Calculated properties

| Formula | Space group | System | Theory | Remark | Result |
|---|---|---|---|---|---|
| amorphous 2:1:2 indium-gallium-zinc oxide | - | O atom (bonded to 2 In and 1 Zn; 3.86 Å from the defect) at an O vacancy (charge +2; the missing O was bonded to 1 In, 1 Ga and 1 Zn; nearest metals Ga at 1.9 Å, Zn at 2.0 Å, In at 2.6 Å, Ga at 3.3 Å and Ga at 3.3 Å) | r²SCAN | such values missed their lab check; a learned potential made the glass; includes a lasting rearrangement of the glass | quadrupole coupling C_Q of ¹⁷O -4.10 MHz; field-gradient asymmetry η 0.51 |
| β-Si₃N₄(0001) with a mixed termination of 6.0 NH₂ nm⁻² and 6.0 NH nm⁻² | - | etch step (*N)ZrF3 + HCl(g) → *NH + ZrClF3(g) (HCl breaking the last Zr-N back bond; once the site has reacted with 2 HF; Zr in place of the reacting Si atom; the site also has a dative bond to *NH2), cell area 1.50 nm² | rev-vdW-DF2//r2SCAN+rVV10 | not checked against measurements; a lower adsorbed state, with the proton already passed, may exist | adsorption energy before reaction (negative if bound) -0.32 eV |
| SiH₃N(CH₃)₂ adsorbed on the CH₃-precovered, Si-terminated C54-TiSi₂(111) surface (8.8 CH₃/nm²) | - | supercell area of 1.36 nm² | optB88-vdW//rev-vdW-DF2 | the same calculation in rev-vdW-DF2 missed its lab check on clean surfaces; the surface itself rearranges; an adsorbed state may be short-lived; it may split as it lands; may include a further rebuilding of the surface | adsorption energy (negative if bound) -0.48 eV |
| amorphous gallium-zinc oxide (2:1 Ga:Zn) | - | O atom (bonded to 1 Ga and 3 Zn at 1.90 to 2.03 Å), quenched structure 6, no defects | LAK on r2SCAN geometries | such values missed their lab check; a learned potential made the glass | quadrupole coupling C_Q of ¹⁷O -3.03 MHz |
| bare Pd(111) surface | - | surface Pd atom (bonded to 9 Pd, and to C of the adsorbate; 0.1 Å above the adsorbate-free surface's top heavy atom; one of 4 alike) beside the adsorbed product of the step CoCp(CO)2 → Co(C5H5)(CO)* + CO*, adsorbate coverage of 0.95 per nm² | RPBE ΔSCF on r2SCAN+rVV10 geometries | its lab check passed, but had no case like this; may be in another magnetic state; the product may have lower forms | core-level Pd 3d5/2 binding energy (from the Fermi level, calibrated to one measured line) 335.49 eV; core-level Pd 3d5/2 binding-energy shift (relative to the substrate's own line) 0.40 eV |
| Al₂O₃ | R3̄c | brittle cleavage on a (011̄2) plane containing an interstitial hydrogen layer, corundum-type structure, 2.05 H per nm² or 1 per 2 primitive cells of the plane, neutral cell, cut between atomic planes 1.35 Å apart, with O outermost on both sides | r²SCAN | on a k-mesh that may miss the band edges | theoretical band gap (at a rigid opening of 2.2 Å) 2.04 eV |
| a-ZrSiO₄ | - | reaction Zr-O + NH3 → Zr-NH2 + H-O of one molecule with one Zr-O bond, avg. over 3 typical bond sites | r2SCAN+rVV10 | barely checked against measurements; a learned potential made the glass; probably about 0.2 eV too low, to judge by coupled cluster on molecules; the search is unsure in glasses with a metal; at some sites the attacked bond doesn't fully break; at some sites it includes a lasting rearrangement of the glass | transition-state energy (relative to the free gas and the empty glass) 2.02 eV |
| HfZrO₄ | Pc | C_{O}–Sc_{Hf}, polar orthorhombic phase, Hf and Zr in alternate (001) planes, charge +1, on the O site with 2 Hf at 2.04 to 2.13 Å and 1 Zr at 2.17 Å, atom: O with 1 C at 1.44 Å, 1 Sc at 2.14 Å and 2 Zr at 2.15 to 2.49 Å, 1.4 Å from the defect | r2SCAN ΔSCF | such values missed their lab check; the ground state's spin is unsure | core-level O 1s binding-energy shift (relative to the same site in the perfect crystal) 1.73 eV; core-level O 1s binding-energy shift (relative to the mean over O's sites in the perfect crystal) 1.51 eV; initial-state part of the O 1s shift (relative to the same site in the perfect crystal) 1.58 eV; final-state (screening) part of the O 1s shift (relative to the same site in the perfect crystal) 0.15 eV |
| amorphous indium-zinc oxide (1:1 In:Zn) | - | O atom (bonded to 1 In and 3 Zn; 2.98 Å from the defect) at an O vacancy (charge 0; the missing O was bonded to 1 In and 2 Zn; nearest metals In at 1.2 Å, Zn at 1.8 Å, Zn at 1.8 Å, In at 3.4 Å and Zn at 3.5 Å) | r²SCAN | such values missed their lab check; a learned potential made the glass | quadrupole coupling C_Q of ¹⁷O -1.14 MHz; field-gradient asymmetry η 0.56 |
| rhombohedral BaTiO₃ | - | Be_{Ba} defect, Δμ_i = 0 for all elements, relative to the elemental phases | rev-vdW-DF2 with HSE06 band edges | not checked against measurements | formation energy with Fermi level in mid gap 3.64 eV; most stable charge with Fermi level in mid gap 0.00 e |
| indium dangling bond with two P neighbours and one O neighbour plus an added Cl atom, near a HfO₂/InP(001) (In-terminated) interface | - | InP side of interface 2 with HfO₂ (lower InP(001) face, cation-terminated), distance 1.0 Å | HSE | one site in one model; the site was built around H, so may be tight; a lower structure may be missing; the passivant also bonds to other atoms; not checked against measurements | passivation reaction energy (negative if exothermic) exchanging atoms with Cl2 molecules (Fermi level at mid-gap of InP) -0.95 eV; passivation reaction energy (negative if exothermic) from HCl, releasing 1/2 H2 (Fermi level at mid-gap of InP) 0.03 eV |
| sinoite (Si₂N₂O) | - | Co_{Si} defect, net magnetization 6 μB (q = +1), 5 μB (q = 0) | DD-r2SCAN | such values missed their lab check | vertical emission energy if radiative (electron capture at charge +1) 5.93 eV; vertical photoionization energy (electron release from charge 0) 7.76 eV; vertical emission energy if radiative (hole capture at charge 0) 0.29 eV; vertical photoionization energy (hole release from charge +1) 2.12 eV |